Crystal & Space group & Case & experiment & Method & Remark & Result \\
\hline
the sublimation 1/2 Ti2(OiPr)6Cl2(s) → TiC9ClH21O3(g) & - & molecular crystal, space group P43212, 4 formula units per primitive cell & - & rev-vdW-DF2 & this method missed its lab check on differences between like compounds; this functional's sublimation energies depend on the pseudopotentials & electronic energy change on sublimation (no vibrational terms) 113.9 kJ mol⁻¹; ΔH$_{sub}$(298 K) 109.5 kJ mol⁻¹ \\
polar orthorhombic (space group No. 29) HfO$_{2}$ co-substituted with La (12.5% of cation sites) and Ge (6.25% of cation sites) plus compensating O-site vacancies (3.12% of O sites) & - & zero stress, one Hf$_{26}$La$_{4}$Ge$_{2}$O$_{62}$ special quasirandom structure (SQS) & - & r2SCAN+rVV10 & the polar phase is strongly distorted; the cell is held, and may deform if free & effective infrared-active mode frequency 271 cm⁻¹ \\
amorphous InGaZnO$_{4}$ & - & Ga atom (bonded to 4 O at 1.84 to 1.90 Å) (the lower in coupling of 2 such), pristine, quenched model 3 & - & r2SCAN with semicore states & such values missed their lab check; a learned potential made the glass; the sign means little, as η is near 1 & gallium-71 quadrupolar coupling C_Q -6.9 MHz \\
beta-gallium oxide & - & magnesium substitutional on gallium (MgGa), charge 0, spin 1/2, on the Ga site with 6 O at a mean 2.00 Å, about C1 symmetry, nucleus: O with 3 Ga at 1.85 to 1.93 Å, 2.78 Å from the atom with the most spin & - & r2SCAN on HSE06 geometries & - & ¹⁷O quadrupole coupling constant 6.25 MHz; net unpaired spin inside the atomic Voronoi polyhedron 0.040 electrons \\
m-hafnium oxide & - & arsenic substitutional on oxygen (AsO), 4e site, 3 Hf + 1 O neighbors, mean distance 2.19 Å & - & r2SCAN with HSE06 band edges & a further charge may be stable; this method missed its lab check & highest stable charge q 5 e; lowest value of q among the stable charge states -1 e \\
α-tin monoxide & #129 & nitrogen substitutional on oxygen (NO) & - & DD-RSH-CAM & - & closest nitrogen–tin distance, charge state -1 2.15 angstrom; N displacement from the ideal lattice site, charge state -1 0.01 angstrom \\
bare copper(111) & - & reaction [C4H10O3P]* + MoCl5 → Cl* + [C4H10O3P]MoCl4* at a full inhibitor layer of butylphosphonic acid (bound by BuPO3H2 → PC4H10O3* + ½ H2; 5.4 per nm²), less one molecule per cell,, simulation cell cross-section 1.48 nm² & - & r2SCAN+rVV10 & not checked against measurements; the reference layer relaxed to a lower form; the top may be a constrained point on the way into the layer & saddle-point energy relative to the isolated reactants -0.24 eV \\
La$_{4}$B$_{4}$Cl$_{5}$ & #12 & r2SCAN-optimized geometry with lattice parameters b < c < a & - & LAK + Boltzmann transport with a constant mean free path & the same calculation in r2SCAN missed its lab check; may not be converged; so anisotropic that a polycrystal's value can lie far from the mean; numerically unsure, as it hardly conducts in one direction & Hall carrier concentration n$_{H}$ at 295 K (from the magnitude of the mean R$_{H}$) 0.0358 ×10²² cm⁻³ \\
L12 InZr$_{3}$ & - & cell and coordinates from the r²SCAN meta-GGA & - & LAK + Boltzmann transport with a constant relaxation time & the same calculation in r2SCAN missed its lab check on Hall coefficients for a constant mean free path & ordinary Hall coefficient R$_{0}$ in the weak-field limit at 295 K (negative for electron-like carriers) 3.12 ×10⁻¹⁰ m³/C \\
tetragonal (P42/nmc) phase of Hf$_{0.5}$Zr$_{0.5}$O$_{2}$ doped with Lu on 6.25% of cation sites, with 1.56% of the O sites vacant for charge compensation & - & -2% biaxial strain relative to the polar phase's (001) plane, lowest-energy orientation for this phase, one Hf$_{15}$Zr$_{15}$Lu$_{2}$O$_{63}$ SQS cell & - & DFT (PBEsol) & not checked against measurements & calculated bandgap energy (counting any defect levels) 3.9 eV \\
La,Cl-codoped polar orthorhombic ZrO$_{2}$ (Pca2₁) with La on 3.12% of cation sites and Cl on 1.56% of anion sites & - & zero stress, one Zr$_{31}$LaO$_{63}$Cl special quasirandom structure (SQS) & - & DFT (PBEsol) & not checked against measurements & lattice constant a 5.288 angstrom; lattice parameter b 5.087 angstrom; unit-cell dimension along the c axis 5.100 angstrom \\
gas-phase reaction ScCl2(hmds) → ScCl2 + hmds & - & hmds: bis(trimethylsilyl)amido & - & a collision-limit estimate on PBE0-D3(BJ) & not checked against measurements & maximum possible log10 k∞ at 200 °C, k∞ in s⁻¹ -32.3; maximum possible log10 k∞ at 300 °C, k∞ in s⁻¹ -23.0; maximum possible log10 k∞ at 400 °C, k∞ in s⁻¹ -16.5 \\
aqueous reaction between HF and Si(CH$_{2}$SiH$_{3}$)$_{2}$F-CH$_{2}$SiH$_{3}$ (a cluster analogue of SiC or SiCO) that breaks the Si–C linkage & - & 3 extra explicit H2O, [etchant] = 1 M, associative pathway & - & B3LYP-D4/C-PCM & this method missed its lab check & free energy rise between the two structures that determine the ωB97M-V barrier (25 °C) 184.5 kJ mol⁻¹ \\
suspended 12-cation-layer-thick TiO$_{2}$ membrane cut parallel to the (110) plane of anatase (I41/amd) & - & with 1 adsorbed H$_{2}$O per face in a 25 Å² surface unit cell & - & r2SCAN+rVV10 & not checked against measurements; sensitive to the arrangement of H & magnitude of the vacuum potential step across the slab 0.00 eV; ionization energy shift with respect to the bare film (referenced to the bulk band edge, average of both faces) 0.58 eV \\
post-reaction complex for the gas-phase ligand metathesis WF$_{6}$ + AlH$_{3}$ → WHF$_{5}$ + AlH$_{2}$F & - & singlet state & - & ωB97M-V//ωB97X-D3(BJ) & not checked against measurements & H$_{rel}$ (298 K, separated reactants as zero) -179.6 kJ mol⁻¹ \\
amorphous 1:4:1 indium-gallium-zinc oxide & - & Ga atom (bonded to 5 O; 3.39 Å from the defect) at interstitial H (charge -1; as H on metal; nearest metals Ga at 1.6 Å, Ga at 2.5 Å, In at 2.7 Å, Ga at 2.9 Å and Ga at 3.4 Å) & - & LAK on r2SCAN geometries & such values missed their lab check; a learned potential made the glass; usually not the lowest form at this charge & gallium-71 quadrupolar coupling C_Q -8.0 MHz \\
gaseous SiCl3(OPh) & - & name: trichloro(phenoxy)silane & - & ωB97X-D3(BJ) & - & min. Si-Cl distance (centre to ligand) 2.014 angstrom; longest Si(center)–Cl(ligand) distance 2.024 angstrom; Si-O internuclear distance 1.619 angstrom; θ$_{min}$(Cl–Si–Cl) 108 °; maximum bond angle θ(Cl-Si-Cl) 110 °; smallest Cl–Si–O bond angle 107 ° \\
interstitial H atom just below the stepped (321) surface of molybdenum & - & H areal density 1.8 nm⁻², energetically preferred site in the top 2.15 Å of the solid & - & rev-vdW-DF2 & - & lowest of the three H normal-mode frequencies in a rigid host 1009 cm⁻¹; middle of the three vibrational frequencies of H (host atoms fixed) 1370 cm⁻¹; highest of three vibrational eigenfrequencies with only the H atom free to move 1494 cm⁻¹ \\
gas-phase EI fragmentation ReO$_{2}$Br + e⁻ → [ReO$_{2}$]⁺ + Br + 2e⁻ & - & - & - & r2SCAN-D4//ωB97X-D3(BJ) & not checked against measurements; a ground state's spin is unsure & 0 K thermochemical limit for the reaction 13.39 eV \\
isolated neutral B–Ir atom pair & - & lowest state found, referenced to the free atoms & - & scalar-relativistic LDA & not checked against measurements; lacks spin-orbit coupling, which matters here & interaction energy ΔE$_{int}$ at 0.7 Å 189.1 eV; interaction energy ΔE$_{int}$ at 0.8 Å 109.4 eV; interaction energy ΔE$_{int}$ at 0.9 Å 61.78 eV; interaction energy ΔE$_{int}$ at 1 Å 33.10 eV; interaction energy ΔE$_{int}$ at 1.1 Å 16.09 eV; interaction energy ΔE$_{int}$ at 1.2 Å 5.872 eV \\
gas-phase dissociative electron attachment e⁻ + Rh(EtCp)(cod) → Rh(cod)⁻ + EtCp & - & cod: 1,5-cyclooctadiene & - & B2GP-PLYP-D3(BJ)//ωB97X-D3(BJ) & not checked against measurements; a ground state's spin is unsure & 0 K thermochemical limit for the reaction 4.05 eV \\
isolated neutral Mn–Tl atom pair & - & lowest state found, referenced to the free atoms & - & scalar-relativistic MP2 & not checked against measurements & interaction energy ΔE$_{int}$ at 0.3 Å 11115.3 eV; interaction energy ΔE$_{int}$ at 0.35 Å 7350.9 eV; interaction energy ΔE$_{int}$ at 0.8 Å 459.1 eV; interaction energy ΔE$_{int}$ at 0.9 Å 284.3 eV \\
H$_{3}$PO$_{4}$ attack on SiH$_{2}$(NH$_{2}$)–NHSiH$_{3}$ (molecular model of hydrogen-rich SiN_x or polysilazane) in water with cleavage of the Si–N bond & - & 3 extra explicit H2O, [etchant] = 1 M, associative pathway & - & ωB97M-V/SMD//B3LYP-D4 & this method missed its lab check & electronic energy of the entrance-channel complex relative to the separated-reactant asymptote -69.3 kJ mol⁻¹; electronic energy of the first saddle point (Si–O bond formation) measured from the separated reactants -66.1 kJ mol⁻¹; electronic energy of INT1 (adduct) relative to the isolated reactants -110.6 kJ mol⁻¹; electronic energy of the second saddle point (2 H transferred) relative to the separated-reactant asymptote -69.1 kJ mol⁻¹; E$_{el}$(INT2, adduct) − E$_{el}$(separated reactants) -120.7 kJ mol⁻¹; electronic energy of the post-reaction complex with respect to the separated reactants -140.4 kJ mol⁻¹ \\
amorphous In-Ga-Zn oxide (In:Ga:Zn = 1:3:6) & - & Zn atom (bonded to 4 O; 3.54 Å from the defect) at an O vacancy holding two H (charge 0; as two H on metals; the missing O was bonded to 1 In, 1 Ga and 1 Zn; nearest metals Ga at 2.2 Å, Zn at 2.2 Å, In at 2.3 Å, Zn at 3.3 Å and Zn at 3.5 Å) & - & HSE06 on r2SCAN geometries & such values missed their lab check; a learned potential made the glass & ⁶⁷Zn quadrupolar coupling constant C_Q 22.9 MHz \\
gas-phase silylation Rh(C2H4)2Cp + SiH4 → Rh(C2H4)2(SiH3) + CpH & - & - & - & ωB97M-V//ωB97X-D3(BJ) & - & ratio of the Eckart tunneling-corrected to the uncorrected rate constant for the highest TS at 100 °C 1; ratio of the Eckart tunneling-corrected to the uncorrected rate constant for the highest TS at 200 °C 1; ratio of the Eckart tunneling-corrected to the uncorrected rate constant for the highest TS at 300 °C 1; ratio of the Eckart tunneling-corrected to the uncorrected rate constant for the highest TS at 400 °C 1 \\
gaseous Rh(hfac)(C2H4)2 & - & name: bis(ethylene)(hexafluoroacetylacetonato)rhodium & - & ωB97M-V//ωB97X-D3(BJ) & - & C 2p character of the added electron's orbital in the geometry-optimised anion 60 %; O 2p character of the added electron's orbital in the geometry-optimised anion 30 %; F 2p character of the added electron's orbital in the geometry-optimised anion 4 %; weight of the relaxed anion's excess-electron orbital outside the span of the occupied free-atom shells 4 %; r$_{rms}$ (added-electron orbital, anion at its optimized geometry) 2.0 angstrom \\
Pt(cyclo[CH2CH2CHCHCH2CHCHCH]) adsorbed on Si-terminated PtSi(011) (axes b < a < c) & - & - & - & rev-vdW-DF2 & - & total net Bader charge summed over the adsorbate atoms -1.15 e; ΔΦ upon adsorption (1 adsorbate per 1.58 nm²) -0.79 eV; top harmonic vibrational frequency of the adsorbed species 3046 cm⁻¹ \\
elementary step SiI$_{3}$N(CH$_{3}$)$_{2}$* + * → SiI$_{2}$N(CH$_{3}$)$_{2}$* + I* on Mo$_{3}$Si(110) with Si termination & - & - & - & rev-vdW-DF2 & DFT didn't follow the whole path & breaking Si-I bond distance at the TS 2.64 angstrom; transition-state imaginary-mode wavenumber with immobile slab atoms, sign dropped 29 cm⁻¹; total net Bader charge of the adsorbed species in the TS geometry -0.08 e; zero-point energy contribution to the forward activation barrier -0.02 eV \\
CoSi (cobalt monosilicide) & #198 & unsupported (100) film with a thickness of 0.66 nm, made, 12 atomic planes, top and bottom Co/Si-terminated and truncated 0.87 Å above the next Co/Si plane, ordered F adatoms on the top face at a coverage of 5.2 nm⁻², 300 K, in-plane transport along the better-conducting <100> axis & - & RPBE on rescaled r2SCAN geometries & not checked against measurements; functionals differ widely on its moments & width-normalized ballistic conductance at ΔE$_{F}$ = -0.2 eV 3.04 G₀/nm; width-normalized ballistic conductance at ΔE$_{F}$ = -0.1 eV 2.42 G₀/nm; width-normalized ballistic conductance at ΔE$_{F}$ = +0.1 eV 2.94 G₀/nm; width-normalized ballistic conductance at ΔE$_{F}$ = +0.2 eV 3.48 G₀/nm \\
β-Si$_{3}$N$_{4}$(0001) surface terminated with 6.0 OH nm⁻² and 6.0 NH nm⁻² & - & reaction O-H* + HfCpCl3 → O-HfCl3* + CpH (HfCpCl3 = trichloro(cyclopentadienyl)hafnium), simulation cell cross-section 1.50 nm² & - & HSE06-D3(BJ)//r2SCAN+rVV10 & r2SCAN+rVV10 missed its lab check on barriers; the slab has a lower form & saddle-point energy relative to the isolated reactants 0.51 eV \\
3C-SiC & F-43m & Be on C's site & SiC (6H, P63mc): defect level above the valence band = 420 meV (for Be, 300 to 1000 K, acceptor, Hall data); SiC (phase not stated): defect level above the valence band = 0.42 eV (for Be, acceptor, first of two levels, simplified model analysis, Hall measurements) & HSE06 hybrid DFT & - & ε(0/-1) − E$_{v}$ 1.70 eV; E$_{c}$ − ε(0/-1) 0.53 eV \\
zinc blende GeSi & - & nitrogen substitutional on germanium (NGe) & - & r2SCAN with HSE06 band edges & this method missed its lab check & highest stable charge q 0.00 e; lowest value of q among the stable charge states -1 e \\